crystal & space group & case & functional & remark & top zone-centre optical mode [1/cm] \\
\hline
B2Al4AsSb5 & P3m1 & +6.75% shear strain between [0001] and [1-100] & PBEsol & without LO-TO splitting & 536 \\